Computed values

4H-silicon carbide, Ag_Si defect (site 1 of 2), x_Ag = 6.25%; PBEsol0 (remark: doubtful); calculated widest gap near the Fermi level 1.190 eV; net spin moment of the cell 0.500 μB; largest spin moment on one atom 0.132 μB [lab value: undoped SiC (4H, P63mc): band gap 3.27 eV (indirect, exciton gap)]
Sr2Pd6Cu3Ag (#187); r2SCAN; volume 18.1 Å³/atom
SnGe3(100) (#5), slab thickness 16.7 Å, H-passivated; PBEsol; surface energy relative to the bulk and H2 molecules 0.373 J/m²
Hf2NbC3(001) (#139), 20.4 Å thin film; HSE06; calculated band gap 0.00 eV
YRu4P2 (P42/mnm), (001) surface, 9.4 Å film; HSE06; density of states within about 0.2 eV of the Fermi level 0.690 states/eV per atom
Ba3MgFe2O9 (P-3m1); PBEsol+DMFT; largest lasting moment of a d shell in the paramagnet 2.891 μB; largest instantaneous moment of a d shell 3.156 μB
BeCd2SeTe2(100) (#119), 8.5 Å thin film; MS0; electron affinity 3.55 eV
SrCuPtGe2(100) (#119), 12.9 Å thin film; r2SCAN+SOC; surface energy 0.94 J/m2
LuScTa2O8 (#3); LDA; calculated band gap 4.02 eV
Y3AlN4 (Pm-3m); LC-ωPBE (remark: doubtful: it includes the strain energy of another functional's geometry); energy of mixing from YN and AlN in the Fm-3m structure 342.5 meV/atom
minium (red lead), Fe_Pb defect (3-fold site), on 1 of 12 sublattice sites; DD-r2SCANH (remark: doubtful); calculated widest gap near the Fermi level 1.902 eV [lab value: Pb3O4 (P42/mbc): band gap 2.1 eV (n-type)]
In6GaP4As3 (#1), neutral Ga_P defect (site 1 of 4), 28 atoms per supercell; r2SCAN (remark: doubtful); net spin moment of the cell 0.405 μB; largest spin moment on one atom 0.049 μB